Computed values

Calculations on K2Bi2O5 in P1 with r2SCAN yield a hole effective mass mh* at 17° from the b* axis of 5.7 m0, a m*h (19° off [11−1]) of 8.7 m0 and a hole mass 5° off the c-axis of 20 m0.

Calculations on Tl3Ca2PaS6 in C2/m with r²SCAN+rVV10 yield an effective mass of holes at 4° to the ab-plane normal of 0.38 m0, a hole effective mass at 4° from the a axis of 1.2 m0 and a hole effective mass along b of 1.4 m0.

With r²SCAN+rVV10, we obtain for Y4MnSe7 in Cm an effective mass of holes at 2° to the ab-plane normal of 0.47 m0, a hole effective mass at 2° from the a axis of 1.9 m0 and a hole effective mass along b of 3.0 m0.

Calculations on NaSrInCl6 in P-31c with r²SCAN+rVV10 yield a mh (∥ ab) of 13 m0 and a m*h,∥c of 1.6 m0.

Calculations on Mn2GeO4 in Pnma with r²SCAN+U yield a hole effective mass along b of 2.5 m0, a hole mass along the a-axis of 5.6 m0 and a m*h,∥c of 8.8 m0.

Calculations on alpha-AgNpO2(SeO3) with r2SCAN yield a hole effective mass along b of 24 m0 and a hole mass along the a-axis of 41 m0.

With r2SCAN, we obtain for Tl3SrCd2F9 in P-3m1 a mh (∥ ab) of 3.5 m0 and a m*h,∥c of 9.1 m0.

Calculations on C18H9N5 in P-1 with r²SCAN+rVV10 yield a m*h (10° off [110]) of 9.3 m0 and a m*h (6° off [1−10]) of 15 m0.

Calculations on Mg3PN in R-3c with r2SCAN yield a mh (∥ ab) of 0.90 m0 and a m*h,∥c of 0.25 m0.

With r²SCAN+U, we obtain for LiUF5 in I41/a a mh (∥ ab) of 21 m0 and a m*h,∥c of 42 m0.

Calculations on Rb3GdBr2Cl4 in C2 with r²SCAN+rVV10 yield a hole effective mass along [101] of 1.6 m0.

With r2SCAN, we obtain for ZrMo2O8 in P-3m1 a mh (∥ ab) of 5.1 m0 and a m*h,∥c of 7.9 m0.

Calculations on AgPuO(PO4) in C2/c with r2SCAN yield a m*h,∥c of 1.9 m0.

Calculations on Rb2LiRhF6 in R-3m with r2SCAN yield a mh (∥ ab) of 32 m0.

With r²SCAN+U, we obtain for Li4Ni3SnO8 in C2/m an effective mass of holes at 13° to the bc-plane normal of 0.99 m0, a hole effective mass along b of 2.2 m0 and a hole mass 13° off the c-axis of 2.8 m0.

With r2SCAN, we obtain for CuMg2(AsO4)2 in P-1 a hole effective mass at 2° from the a axis of 5.1 m0.